Simulation summary

With optB88-vdW//r²SCAN+rVV10, we obtain for the reaction Si-H* + SiMe3(NMe2) → Si-NMe2* + SiHMe3 (SiMe3(NMe2) = (dimethylamino)trimethylsilane) on Si(100)-(2×1), with one NH2 and one H on each dimer, and every NH2 on the same side of the row (1.18 nm² cell) (remark: r2SCAN+rVV10 missed its lab check on barriers; a higher saddle may lie on the way; an unconfirmed saddle) a barrier height measured from the adsorbed state of 1.53 eV and a transition-state energy relative to the separated reactants of 0.85 eV.